Relaxed structures from a DFT study of a free-standing (101) film of 6 cation layers cut from tetragonal (P42/nmc) HfO2; indexed on a 3.6 × 3.6 × 5.2 Å cell, with 2 H2O taken up on each face per 45 Å² cell

They can include metastable forms, forms that only their symmetry keeps from distorting, and reference structures, such as a clean host or a free molecule. Many lattices were held, and may come from another functional. Learned potentials proposed many of the starting structures, and made any amorphous part.

A film (8 H, 24 Hf and 52 O atoms), relaxed in r2SCAN+rVV10:
84
Lattice="7.1306 0 0 3.5653 6.2695 0 0 0 34" pbc="T T F"
H 4.926 1.924 7.015
H 1.679 2.488 6.991
O 1.749 1.566 7.251
O 5.195 1.208 7.593
H 6.911 0.079 7.681
H 3.798 0.087 7.77
O 6.793 5.994 8.478
O 3.629 6.177 8.592
O 8.957 3.652 8.925
O 5.384 3.541 9.108
Hf 1.818 1.287 9.213
Hf 5.431 1.418 9.596
Hf 3.608 4.355 9.683
Hf 7.204 4.362 9.681
O 3.527 2.075 10.075
O 7.267 2.139 10.138
O 8.825 5.779 10.434
O 5.247 5.796 10.486
O 3.469 4.256 11.662
O 7.106 4.301 11.689
O 5.372 1.665 11.903
O 1.805 1.579 12.171
Hf 8.916 5.587 12.509
Hf 5.364 5.669 12.515
Hf 3.591 2.42 12.625
Hf 7.164 2.432 12.61
O 3.617 0.18 13.145
O 7.096 0.161 13.127
O 5.291 3.776 13.44
O 8.869 3.775 13.475
O 7.079 2.305 14.634
O 3.552 2.311 14.651
O 5.347 5.902 14.917
O 8.919 5.875 14.972
Hf 3.57 0.439 15.547
Hf 7.133 0.449 15.546
Hf 5.346 3.608 15.481
Hf 8.912 3.628 15.521
O 3.575 4.447 16.119
O 7.116 4.451 16.09
O 1.746 1.756 16.403
O 5.326 1.755 16.412
O 3.53 0.3 17.583
O 7.108 0.305 17.592
O 5.357 3.871 17.902
O 8.899 3.887 17.876
Hf 1.785 1.606 18.443
Hf 5.351 1.621 18.452
Hf 3.568 4.702 18.474
Hf 7.126 4.718 18.514
O 3.56 2.451 19.02
O 7.139 2.429 19.078
O 5.333 6.015 19.351
O 8.863 6.025 19.353
O 3.513 4.55 20.518
O 7.084 4.555 20.557
O 1.833 1.875 20.858
O 5.313 1.902 20.857
Hf 5.374 5.913 21.379
Hf 8.943 5.891 21.375
Hf 3.567 2.74 21.485
Hf 7.145 2.658 21.48
O 7.147 0.478 21.821
O 3.593 0.397 22.092
O 8.889 4.027 22.31
O 5.254 4.071 22.329
O 7.024 2.528 23.508
O 3.484 2.552 23.563
O 9.049 6.189 23.864
O 5.309 6.255 23.91
Hf 5.391 3.969 24.309
Hf 8.991 3.97 24.315
Hf 3.648 0.641 24.399
Hf 7.166 0.771 24.782
O 7.165 4.785 24.885
O 3.613 4.679 25.071
O 5.413 2.151 25.407
O 1.449 2.333 25.512
H 2.013 1.972 26.226
H 5.132 1.98 26.318
O 3.413 0.845 26.402
O 7.103 0.497 26.746
H 3.151 0.125 26.978
H 3.469 5.845 27.009

A film (8 H, 24 Hf and 52 O atoms), relaxed in r2SCAN+rVV10:
84
Lattice="7.1306 0 0 3.5653 6.2695 0 0 0 34.2" pbc="T T F"
H 5.466 2.375 6.999
H 7.936 1.653 7.214
O 5.584 1.457 7.257
H 3.425 0.055 7.628
O 1.441 1.133 7.717
H 3.745 6.191 7.921
O 10.224 5.737 8.507
O 7.204 6.241 8.567
O 5.575 3.505 8.892
Hf 5.464 1.195 9.244
O 8.951 3.474 9.349
Hf 1.964 1.367 9.658
Hf 3.82 4.215 9.66
Hf 7.209 4.433 9.756
O 3.838 2.136 10.149
O 7.137 1.695 10.294
O 5.337 5.666 10.326
O 8.499 5.85 10.67
O 6.67 3.957 11.623
O 3.554 4.393 11.629
O 2.021 1.451 11.889
O 5.346 1.547 12.513
Hf 5.409 5.491 12.46
Hf 7.33 2.261 12.555
Hf 3.622 2.556 12.696
Hf 9.057 5.695 12.657
O 0.219 0.224 13.223
O 8.87 3.693 13.245
O 7.122 5.947 13.372
O 4.857 3.929 13.721
O 3.051 1.986 14.547
O 7.08 2.49 14.575
O 9.136 5.729 14.873
Hf 8.951 3.534 15.405
Hf 3.747 0.314 15.529
O 5.321 5.862 15.485
Hf 7.163 0.635 15.632
Hf 5.489 3.736 15.691
O 5.283 1.725 16.207
O 7.343 4.55 16.235
O 3.525 3.933 16.366
O 1.259 1.983 16.677
O 6.6 0.021 17.493
O 3.485 0.542 17.552
O 5.548 3.77 17.856
Hf 5.364 1.561 18.38
O 8.858 3.897 18.491
Hf 3.712 4.627 18.513
Hf 1.908 1.777 18.642
Hf 7.143 4.954 18.604
O 3.756 2.58 19.199
O 5.257 6.042 19.177
O 7.069 1.976 19.325
O 4.826 0.016 19.65
O 6.57 4.346 20.463
O 3.484 4.832 20.537
O 1.958 1.796 20.814
Hf 7.251 2.665 21.439
Hf 5.344 5.893 21.351
O 5.27 1.947 21.452
Hf 3.533 2.96 21.591
Hf 9.008 6.089 21.636
O 8.792 4.078 22.106
O 7.281 0.629 22.155
O 3.491 0.044 22.301
O 4.811 4.313 22.605
O 2.94 2.391 23.463
O 7.068 2.899 23.469
O 9.105 6.022 23.849
Hf 8.826 3.921 24.285
O 5.186 6.26 24.398
Hf 3.646 0.674 24.524
Hf 5.398 4.093 24.498
Hf 7.036 1.085 24.575
O 5.183 2.102 24.94
O 7.176 4.881 25.074
O 3.485 4.233 25.392
O 8.235 2.456 25.666
H 3.365 5.071 25.976
H 1.856 1.995 26.162
O 6.653 0.211 26.388
O 3.124 1.124 26.432
H 3.8 1.641 26.881
H 7.028 0.555 27.201
